PET-OMat-S (machine-learned potential) gives HgPb2STe2 (space group P-3m1) an elastic tensor component C11 of 45.05 GPa, an elastic tensor component C12 of 55.17 GPa, an elastic tensor component C13 of 35.08 GPa, an elastic tensor component C33 of 58.17 GPa and an elastic tensor component C44 of -20.35 GPa. DFT-r2SCAN predicts that BaCaAu2Ag2 intermetallic (space group P-3m1) (at 8 GPa) has a frequency of the lowest Γ-point optical mode (negative values denote imaginary frequencies) of 55.45 1/cm. DFT-r2SCAN gives the indium gallium aluminum oxide InGaAl2O6 (space group R-3) (+1% uniaxial strain along [0001]) an average transverse strain of -0.142 %. DFT (LDA) gives HfZrMoZn (space group P4mm) a formation enthalpy of -0.20 eV/atom. DFT-r2SCAN predicts that Cd3Hg4Se2Te5 (space group R3m) has a cell volume per atom of 33.6 Å³/atom. DFT-r2SCAN gives CdZrSeO6 (space group P312) an average electron effective mass of 0.37 m0. DFT-HSE06 predicts that Ag4O3S3 (space group P1) has a computed energy band gap of 0.85 eV. GLLB-SC gives C5Si4Sn (space group I-4) a computed energy band gap of 2.87 eV. AK13 predicts that KLi2S4Sb (space group I-42m) has an orientationally averaged effective hole mass (harmonic average) of 3.361 m0. PET-OMAD-S (machine-learned potential) predicts that MgAl2Se4 (space group I-42m) has a B_0 of 38 GPa. DFT-PBEsol predicts that Hf2AlC (space group R-3m) (remark: doubtful) has a Drude ħω_p (c-axis component) of 2.236 eV. DFT-HSE06 gives the strontium gold zinc silicide Sr2Au2ZnSi5 (space group Amm2) (-0.5% uniaxial strain along [100]) a computed energy band gap of 0.00 eV.